Calculated properties

## orthorhombic Ca2 O4 Pt1 [Cmmm], 3 GPa
MACE-MPA-0 (machine-learned potential) results
mean atomic volume: 14 Å³/atom

## monoclinic C₂₂H₁₂S₂ [P2₁], [010]–[100] shear strain: +4.5%
PBEsol+D3 results
remark: doubtful: the cells may differ in a second way, such as a distortion that only some of them made, so their differences needn't come from the stated change
reciprocal of the direction-averaged inverse hole effective mass: 1.640 m₀